{"formula": "amorphous InZnO_x (In/Zn = 5/1)", "case": "O atom (bonded to 3 In and 1 Zn; 3.41 Å from the defect) at interstitial H (charge -1; as a hydroxyl; nearest metals In at 2.6 Å, In at 2.6 Å, In at 2.7 Å, Zn at 2.9 Å and In at 2.9 Å)", "xc": "r2SCAN meta-GGA", "remark": "not checked against measurements; a learned potential made the glass; it may ionize in a larger cell; metals trap two of the electrons, and in HSE06 such forms are almost never as stable as charge +1; includes a lasting rearrangement of the glass; without the cell's charged background, about 0.2 eV higher per unit of positive charge; with the core hole its sign may differ", "initial-state O 1s binding-energy shift (relative to its element's mean in the defect-free film) [eV]": -0.32, "initial-state O 1s binding-energy shift (relative to the same atom without the defect) [eV]": -0.15}
{"formula": "the reaction NH3* + F* → NH2* + HF* on Al/Cu-terminated η2-CuAl(001) (axes b < c < a)", "xc": "harmonic transition-state theory on RPBE//rev-vdW-DF2", "remark": "a lower minimum lies just before the saddle", "log10 of the forward rate constant in s⁻¹ (200 °C, per site at unit coverages)": -6.8, "log10 of the forward rate constant in s⁻¹ (300 °C, per site at unit coverages)": -3.5, "log10 of the forward rate constant in s⁻¹ (400 °C, per site at unit coverages)": -1.2}
{"formula": "amorphous InZnO_x (In/Zn = 2/1)", "case": "O atom (bonded to 4 In; 2.81 Å from the defect) at interstitial H (charge -1; as a hydroxyl; nearest metals Zn at 2.4 Å, In at 2.6 Å, In at 2.7 Å, Zn at 2.8 Å and In at 2.9 Å)", "xc": "LAK on r2SCAN geometries", "remark": "such values missed their lab check; a learned potential made the glass; it may ionize in a larger cell; metals trap two of the electrons, and in HSE06 such forms are almost never as stable as charge +1; includes a lasting rearrangement of the glass", "quadrupole coupling C_Q of ¹⁷O [MHz]": -0.65}
{"formula": "non-crystalline In–Ga–Zn oxide with [In]:[Ga]:[Zn] = 3:1:1", "case": "In atom (with a share of the trapped electrons; neighbours O at 2.17, 2.18, 2.30 and 2.35 Å; nearest metal In at 2.87 Å; 4.0 Å from the defect) at interstitial H (charge -1; as a hydroxyl; nearest metals Ga at 2.4 Å, Ga at 2.4 Å, In at 3.0 Å, In at 3.0 Å and Zn at 3.3 Å)", "xc": "r2SCAN ΔSCF", "remark": "not checked against measurements; a learned potential made the glass; metals trap two of the electrons, and in HSE06 such forms are almost never as stable as charge +1; includes a lasting rearrangement of the glass; without the cell's charged background, about 0.2 eV higher per unit of positive charge", "core-level In 3d binding-energy shift (relative to its element's mean in the defect-free film) [eV]": -0.09}
{"formula": "ScAl7N8", "sg": "Cm", "case": "Er on Sc's site, an ordered alloy", "xc": "DD-RSH-CAM", "remark": "a further charge may be stable", "lowest stable charge [e]": 0.00}
{"formula": "monoclinic hafnium(IV) oxide", "sg": "No. 14", "case": "Se_{O} defect, threefold O site, neutral, Se relaxed off the site, 1e20 defects/cm³, axes a < b < c", "xc": "HSE06 (partly with r2SCAN force constants) + T-matrix and Boltzmann transport", "remark": "the same calculation in r2SCAN missed its lab check; the host's anharmonic force constants fit less well than usual", "lattice thermal conductivity at 300 K (along a) [W/(m K)]": 10.6, "lattice thermal conductivity at 300 K (along b) [W/(m K)]": 11.2, "lattice thermal conductivity at 300 K (perpendicular to a and b) [W/(m K)]": 9.19}
{"formula": "amorphous Ga-Zn oxide (Ga:Zn = 1:1)", "case": "O atom (neighbours Ga at 1.82 Å (which has 3 O), Ga at 1.89 Å (4 O), Zn at 1.93 Å (3 O); 2.92 Å from the defect) at an O vacancy (charge +2; the missing O was bonded to 2 Ga and 2 Zn; nearest metals Ga at 2.5 Å, Zn at 2.6 Å, Zn at 3.0 Å, Ga at 3.1 Å and Zn at 3.1 Å)", "xc": "r2SCAN with a full core hole", "remark": "such values missed their lab check; a learned potential made the glass", "shift of the onset of the O K-edge absorption (relative to the same atom without the defect) [eV]": -0.15, "shift of the centroid of the O K-edge absorption (relative to the same atom without the defect) [eV]": -0.01}
{"formula": "antiferrodistortive strontium titanium trioxide", "case": "V_{Ti}-F_{O}, charge -3, on the O site with 2 Ti at 1.96 Å and 4 Sr at 2.67 to 2.85 Å, atom: Sr with 1 F at 2.54 Å and 11 O at 2.63 to 3.01 Å, 2.5 Å from the defect", "xc": "r2SCAN meta-GGA", "Bader charge of Sr (ground state) [e]": 1.63, "change in the Bader charge of Sr (from the perfect crystal) [e]": 0.00}
{"formula": "amorphous GaZnO_x (Ga/Zn = 1/2)", "case": "Ga atom (bonded to 4 O; 3.92 Å from the defect) at an O vacancy holding one H (charge +1; as H on metal; the missing O was bonded to 1 Ga and 2 Zn; nearest metals Ga at 1.7 Å, Zn at 1.9 Å, Zn at 3.3 Å, Zn at 3.3 Å and Ga at 3.3 Å)", "xc": "LAK on r2SCAN geometries", "remark": "such values missed their lab check; a learned potential made the glass", "quadrupole coupling C_Q of ⁷¹Ga [MHz]": -10.8}
{"formula": "the aqueous cleavage of the Ti-N bond of TiF3-NHTi(OH)3 (a cluster model of the oxidised surface of a nitride of Ti) by F⁻", "case": "3 further explicit waters, etchant at 1 mol/L, a path on which the metal first binds the new group", "xc": "LC-ωPBE-D3(BJ)/SMD//B3LYP-D4", "remark": "this method missed its lab check; no saddle was found, so a constrained structure stands in for it; includes the metal's uptake of water; the metal may hold too few waters; forms with a further bridge, which can be much lower, were left out", "Gibbs energy of the second transition state relative to the separated reactants (Ti-N breaks, 25 °C) [kJ/mol]": -64.9}
{"formula": "rutile SnO2", "sg": "P42/mnm", "case": "interstitial Cu, charge +2, 1 unpaired electron, no free-carrier scattering, 1e20 defects/cm³, averaged over directions", "xc": "PBEsol (partly with r2SCAN force constants) + T-matrix and Boltzmann transport", "remark": "the same calculation in r2SCAN missed its lab check on dopants that give free carriers; the defect's scattering is probably a little low; leaves out scattering by the defect's spin or reorientation", "lattice thermal conductivity at 200 K [W/(m K)]": 33.5, "lattice thermal conductivity at 400 K [W/(m K)]": 18.9, "lattice thermal conductivity at 600 K [W/(m K)]": 13.2}
{"formula": "Ni2Al3", "sg": "P-3m1", "case": "Sb on Al's site, the lowest of the inequivalent sites", "xc": "r2SCAN meta-GGA", "remark": "not checked against measurements", "solution energy (against bulk Sb and bulk Al) [eV]": 0.87}